Simulation summary

We ran DFT (r2SCAN) on Cu2HgGeTe4 (I-4) and found that its modulus of elasticity in shear is 22 GPa and its E-modulus is 58 GPa.

We ran HSE06 with spin-orbit coupling on KLiP2O6 (C2/c) and found that its calculated bandgap is 7.31 eV.

We ran r²SCANh on Sr2Ta2O7 (Cmcm) and found that its formation energy is -3.34 eV per atom.

When TlBa2RuO6 (C2/m) is calculated with DFT (r2SCAN), the calculated bandgap is 0.66 eV.

When Cd2PbSiP4 (I-4) is calculated with DFT (r2SCAN), the formation energy is -0.14 eV per atom.

We ran DFT (r2SCAN) on rock salt SrPo and found that its ρ_calc is 6.12 g/cm^3, its signed distance to the hull of all other phases (positive above) is -371 meV/atom and its cohesive energy per atom is 3.76 eV per atom. When it is measured, the density is 6.3 g/cm³ (halite type).

We ran DFT (r2SCAN) on Np2Ni3Si5 (Ibam) and found that its modulus of elasticity in shear is 84 GPa and its E-modulus is 210 GPa.

We ran strained cells' stresses (r²SCAN) on Cu2ZnSiSe3S (Cm) and found that its longitudinal (P-wave) modulus fed into AMSET is 120 GPa.

We ran DFT (r2SCAN) on MnP-type RhSb and found that its ρ_calc is 10.01 g/cm^3, its signed distance to the hull of all other phases (positive above) is -54 meV/atom, its cohesive energy per atom is 4.52 eV per atom and its DOS at E_F is 0.37 per eV per atom. As measured, it has a density of 10.27 g/cm³ (MnP type, bracketed value, consistent with X-ray cell).

When the (103) surface plane of CaNi5Si2 (Immm) (NSP calculation) is calculated with DFT (r2SCAN), the E_vac − E_F is 4.21 eV.

When Mg3ZnSe4 (Pmn21) is calculated with r²SCANh, the total magnetic moment per atom is 0.00 μ_B/atom.

When Sr2PdO3 (Immm) is calculated with hybrid DFT (HSE06), the calculated bandgap is 2.05 eV.

When Ni3Pd4 (R-3m) is calculated with DFT (r2SCAN), the modulus of elasticity in shear is 76 GPa and the E-modulus is 200 GPa.

We ran DFT (r2SCAN) on the (10-10) surface plane of LuAl3C3 (P63/mmc) and found that its surface energy is 1.96 J/m2.

When MgAl2S4 (Pnma) is calculated with DFT (r2SCAN), the formation energy is -1.40 eV per atom.

We ran MPB, on r²SCAN with the gap of HSE06 on CdGa4P4S (R3m) and found that its minimum center-to-center spacing of two waveguides at a wavelength of 1550 nm is 1289 nm.

When Sr3Al2O6 (Cm) is calculated with hybrid DFT (HSE06), the calculated bandgap is 5.01 eV. When Sr3Al2O6 (Pa-3) is measured, the band gap is 6.3 eV.

We ran hybrid DFT (HSE06) on CuMg2InS4 (I-42m) and found that its atomic volume is 22.1 Å³ per atom.

We ran DFT (r2SCAN) on NdTb (P-6m2) (remark: 4f moments left out) and found that its maximum on-site magnetic moment is 0.21 μB, its magnetization is 0.00 T, its abs(P(E_F)) is 0.00 % and its FM stabilisation energy against the most favourable competing order is -8 meV per magnetic atom.

We ran phonons at Γ and the response to a field (r²SCAN) on CuBe2GaTe4 (I-42m) and found that its static permittivity entered in the AMSET transport calculation is 10.3 and its ħω_po is 35 meV.

When the (2-1-11) surface plane of Hf6CN2 (P-31m) is calculated with DFT (r2SCAN), the surface energy is 1.80 J/m2.

We ran r²SCAN+rVV10 on Ga5As3Se3 (Pmm2) and found that its formation energy is -0.55 eV per atom.

We ran hybrid DFT (HSE06) on InSe3 (P2/c) and found that its atomic volume is 35.7 Å³ per atom.

We ran r²SCAN+rVV10 on the (11-23) surface plane of HgGa4As4Se (R3m) and found that its surface energy is 0.78 J/m2.